{"formula": "V2Mo3Si3", "sg": "Fmm2", "xc": "r²SCAN+rVV10", "ΔEf [eV atom⁻¹]": -0.50}
{"formula": "T′-La2PdO4", "sg": "I4/mmm", "xc": "r²SCAN", "ΔEf [eV atom⁻¹]": -2.79}
{"formula": "YRhP", "sg": "P-6m2", "xc": "PBEsol", "ΔEf [eV atom⁻¹]": -1.28}
{"formula": "CaNiSb", "sg": "F-43m", "xc": "r²SCAN+rVV10", "ΔEf [eV atom⁻¹]": -0.58}
{"formula": "NaCaBi", "sg": "P4/nmm", "xc": "HSE06", "ΔEf [eV atom⁻¹]": -0.68}
{"formula": "lithium strontium orthosilicate", "sg": "P3121", "xc": "BEEF-vdW", "ΔEf [eV atom⁻¹]": -2.73}
{"formula": "LiCoF4", "sg": "Cmmm", "xc": "r²SCAN+U", "ΔEf [eV atom⁻¹]": -2.52}
{"formula": "CsKSn2As2", "sg": "Pm", "xc": "r²SCAN", "ΔEf [eV atom⁻¹]": -0.43}
{"formula": "LaMo2Ru2Si2", "sg": "Cmmm", "xc": "r²SCAN", "ΔEf [eV atom⁻¹]": -0.43}
{"formula": "CsAgO2", "sg": "Cmcm", "xc": "PBEsol", "ΔEf [eV atom⁻¹]": -0.73}
{"formula": "NaBa2WO5(OH)", "sg": "Cm", "xc": "r²SCAN", "ΔEf [eV atom⁻¹]": -2.56}
{"formula": "praseodymium hexaboride", "sg": "Pm-3m", "xc": "r²SCAN", "ΔEf [eV atom⁻¹]": -0.56}
{"formula": "BaAl2SeI6", "sg": "P1", "xc": "r²SCAN+rVV10", "ΔEf [eV atom⁻¹]": -1.17}
{"formula": "orthorhombic dicalcium germanide", "xc": "r²SCAN", "ΔEf [eV atom⁻¹]": -0.72}
{"formula": "Ca3Sc2Zr3O12", "sg": "Ia-3d", "xc": "r²SCAN", "ΔEf [eV atom⁻¹]": -3.53}
{"formula": "arsenous iodide", "sg": "R-3", "xc": "HSE06+D3", "ΔEf [eV atom⁻¹]": -0.18, "measured": "formation enthalpy -13.6 kcal/mol, or -0.147 eV/atom (298 K)"}